Simulation summary

CoPtSi2 (Pmc21, No. 26) | SevenNet-l3i5 (machine-learned potential) | V/N: 13.5 Å^3/atom
VMo3S7Se (Cm, No. 8) | r2SCAN+D3(BJ) | V/N: 17.9 Å^3/atom
ordered Cd0.5Zn0.5GeAs2 (I-4, No. 82), -0.8% [001] uniaxial strain | HSE06 | V/N: 24.0 Å^3/atom
TiSnPtSe6 (P312, No. 149), 6 GPa | SCAN+rVV10 | V/N: 21.2 Å^3/atom